Simulation summary

Within SCAN, Re2 Zn1 (I4/mmm) (remark: doubtful: it includes the strain energy of another functional's geometry) is found to have an E_f of 0.09 eV atom⁻¹.

Within PW91, Ba1 Fe2 O6 Zr1 (P4/mmm) (remark: doubtful: it includes the strain energy of another functional's geometry) is found to have an E_f of -2.08 eV atom⁻¹.

A15 Nb3Ir was studied in DFT (PBE) (remark: doubtful: it includes the strain energy of another functional's geometry), where its E_f equals -0.42 eV atom⁻¹.

Pt3NiAl4 (R3) was studied in PET-OMat-S (machine-learned potential), where its E_f equals -0.95 eV atom⁻¹.

NbTi3Al4 (P4/mmm) was studied in DFT (PBE), where its E_f equals -0.40 eV atom⁻¹.

Ge2 In1 Sb1 Te5 (P-3m1) (P-3m1 ordered phase, 33% dissimilar pairs) was studied in rev-vdW-DF2, where its E_f equals -0.13 eV atom⁻¹.

Ni4 Pt1 Ru1 Si6 (I-42m) was studied in DFT (PBEsol), where its E_f equals -0.35 eV atom⁻¹.

C2 Ge1 Si3 (P3m1) was studied in DFT (LDA) (remark: doubtful: it includes the strain energy of another functional's geometry), where its E_f equals 0.15 eV atom⁻¹.

Within DFT (PBEsol), Mo3 N7 Ti4 (C2/m) is found to have an E_f of -1.28 eV atom⁻¹.

Cr1 Mo1 N2 (P-3m1) was studied in PET-OMat-S (machine-learned potential), where its E_f equals -0.51 eV atom⁻¹.

Eu4 Ge1 Pr1 Si2 (I4/mcm) was studied in PBE+U, where its E_f equals -0.49 eV atom⁻¹.

Cd3 Hg3 S1 Te5 (Pmmm) was studied in MACE-MPA-0 (machine-learned potential), where its E_f equals -0.18 eV atom⁻¹.

Within DFT (r2SCAN), C2 Nb1 Ta1 (R-3m) (remark: doubtful: it includes the strain energy of another functional's geometry) is found to have an E_f of -0.71 eV atom⁻¹.

Al1 B1 N1 P1 (P3m1) was studied in PET-MAD-S 1.6 (machine-learned potential) (remark: doubtful: it includes the strain energy of another functional's geometry), where its E_f equals -0.37 eV atom⁻¹.

Within PBE+D3, Al1 In2 P2 Sb1 (Imm2) is found to have an E_f of -0.22 eV atom⁻¹.

Within DFT (PBEsol), Co2 Ni1 Si6 (P-3m1) is found to have an E_f of -0.55 eV atom⁻¹.